Calculated properties

ZnCd3TeSe2S [Cm]
functional: rSCAN
theoretical band gap: 1.01 eV

InGaZnO4 [Cm]
functional: mBJ
theoretical band gap: 2.97 eV
measured: InGaZnO4 (R-3m): band gap 3.5 eV (single crystal)

SiGe [Cmc21]
functional: DFT-r2SCAN
theoretical band gap: 0.64 eV
measured: Si0.5Ge0.5 (alloy, amorphous): optical gap 1.43 eV (film, hydrogenated a-Si,Ge:H, about 50 at.% Ge, magnetron sputtered, Tauc plot)

InGaSe2 [Cm]
functional: HSE03
theoretical band gap: 1.08 eV